Crystal; System; Method; Remark; Result
amorphous InGaZnO4; "O atom (bonded to 1 In, 1 Ga and 1 Zn; 2.71 Å from the defect) at an O vacancy holding one H (charge -1; as H on metal; the missing O was bonded to 2 Ga and 1 Zn; nearest metals Ga at 1.6 Å, Zn at 1.6 Å, Ga at 1.9 Å, Zn at 3.6 Å and Ga at 3.8 Å)"; DFT-r2SCAN; "such values missed their lab check; a learned potential made the glass; metals trap two of the electrons, and in HSE06 such forms are almost never as stable as charge +1; includes a lasting rearrangement of the glass"; "¹⁷O quadrupolar coupling constant C_Q 3.21 MHz; quadrupole asymmetry parameter η 0.89"
step in which adsorbed AlH(CH3)2Cl and adsorbed Ir(CO)3 react to give adsorbed Al(CH3)2Cl and adsorbed IrH(CO)3 on Al/Ir-terminated IrAl(110); -; r2SCAN+rVV10//rev-vdW-DF2; "this method puts whole depositions too far uphill; a bond is so stretched that an adsorbate may be little more than its pieces"; reaction energy with each species adsorbed separately 0.61 eV
SiO2 on relaxed Si0.25Ge0.75(001); "O atom (bonded to 2 Si at 1.62 Å with an angle of 158°; 5.4 Å into the amorphous SiO2 from the interface) in a stack"; HSE06 ΔSCF; "atoms' shifts narrowly missed their lab check; one small model of the interface; the alloy is an ordered stand-in"; O 1s binding energy shift relative to the average inside the amorphous SiO2 0.17 eV
pristine Ru(0001); "reaction Ru(tmm)(CO)3 → Ru(tmm)(CO)2* + CO* (Ru(tmm)(CO)3 = tricarbonyl(trimethylenemethane)ruthenium) at a full inhibitor layer of N,N-dimethylaniline (bound by PhNMe2 → C8H10N* + ½ H2; 1.9 per nm²), surface cell area 1.57 nm²"; r2SCAN+rVV10; "not checked against measurements; the inhibitors move aside, over an unknown barrier; the top may be a constrained point on the way into the layer"; "TS energy relative to separated reactants 0.61 eV; ETS(inhibited) − ETS(uninhibited), each at its best site 4.55 eV"
clean molybdenum (110) surface; ordered monolayer of the thiol C18H38S (R-SH → RS* + ½ H2, R = octadecyl), 4.09 molecules/nm², 2 per cell; rev-vdW-DF2; -; "number of gauche defects in the chains 0 per cell; avg. no. of bonds to substrate 3.5 per molecule; average S(molecule)–Mo(surface) bond distance 2.52 Å"
polar o-HfO2 (110) (bulk Pmn2_1, free-standing slab, 5 cation layers); indexed with a = 3.4 Å, b = 5.1 Å, c = 3.8 Å, coverage of 4 H2O per 47 Å² on each surface; r2SCAN+rVV10; this method missed its lab check; "surface energy per unit area (mean of both faces, relative to the crystal and free H2O at 0 K) -0.35 J m-2; ΔE per adsorbed H2O with respect to the clean film (negative when adsorption is favored) -1.464 eV"
Nb,N-codoped monoclinic ZrO2 (P21/c) with Nb on 12.5% of cation sites and N on 6.25% of anion sites; 0 GPa, Zr28Nb4O60N4 quasirandom supercell, single configuration; DFT (LDA); -; "mean static dielectric constant at fixed strain 21.5; lowest principal static dielectric constant at constant strain 17.1; intermediate principal static κ at fixed strain 23.2; largest principal static dielectric constant at fixed strain 24.2"
Zr_Hf at the head-to-tail 90° (011) DW in o-Hf0.5Zr0.5O2 (Pca21); a twin that exchanges b and c, by the operation (a,c,b), cations ordered in planes that alternate along a, charge 0, defect at (0, 0, 0) of the non-polar parent's cell, one defect per 75 Å² of wall; r2SCAN on r2SCAN+rVV10 geometries; not checked against measurements; "E_bind (defect–wall, positive when attractive) 0.002 eV; unsigned energy difference of the defect between the two domains 0.000 eV"